Calculated properties

Compound & Symmetry & Case & Theory & Remark & Average volume per atom [Å³ per atom] \\
\hline
ZnNiO2 & R-3m & - & MACE-MPA-0 (machine-learned potential) & - & 9.9 \\
WSe$_{3}$ (tungsten triselenide) & P$\bar{4}$2$_{1}$m & - & MACE-MPA-0+D3(BJ) (machine-learned potential) & doubtful: it relaxed to a cell whose proportions differ from the given one's by over 8% & 29.6 \\
Nb$_{2}$Mo$_{5}$ & Fmmm & -1% uniaxial strain parallel to [100] & CHGNet 0.3.0 (machine-learned potential) & - & 16.5 \\
Mg$_{6}$ZnO$_{7}$ & R$\bar{3}$m & ε$_{biax}$ = +1% in the (11$\bar{2}$0) plane & rigid-ion Morse (force field) & - & 9.6 \\